H2KS2Tl (space group I4/m, No. 87) by derived from G₀W₀@HSE06 => widening of HSE06's gap by G0W0 1.05 eV
Al2CNOSc (space group R-3m, No. 166) by derived from G₀W₀@HSE06 => widening of HSE06's gap by G0W0 0.55 eV
KO3V (space group Pbcm, No. 57) by derived from G₀W₀@HSE06 => widening of HSE06's gap by G0W0 1.24 eV
Ba2H6Mg (space group P-3m1, No. 164), start: HSE06 by derived from G₀W₀@HSE06 => widening of HSE06's gap by G0W0 1.23 eV
ordered Cs0.5K0.5H (space group P63/mmc, No. 194), start: HSE06 by derived from G₀W₀@HSE06 => widening of HSE06's gap by G0W0 1.78 eV
CaRbSb (space group P4/nmm, No. 129), start: HSE06 by derived from G₀W₀@HSE06 => widening of HSE06's gap by G0W0 0.58 eV
ordered Rb1.5K0.5S (space group P42/mcm, No. 132), start: HSE06 by derived from G₀W₀@HSE06 => widening of HSE06's gap by G0W0 1.24 eV
Rb2Sn2O3 (space group R-3m), start: HSE06 by derived from G₀W₀@HSE06 => widening of HSE06's gap by G0W0 0.98 eV
Cl8ThZr (space group I-4, No. 82), start: HSE06 by derived from G₀W₀@HSE06 => widening of HSE06's gap by G0W0 1.20 eV
AgCsO (space group Cmcm, No. 63) by derived from G₀W₀@HSE06 => widening of HSE06's gap by G0W0 0.84 eV
BaFNaSe (space group P4/nmm, No. 129), start: HSE06 by derived from G₀W₀@HSE06 => widening of HSE06's gap by G0W0 1.26 eV
InCl (space group Pnma), start: HSE06 by derived from G₀W₀@HSE06 => widening of HSE06's gap by G0W0 0.75 eV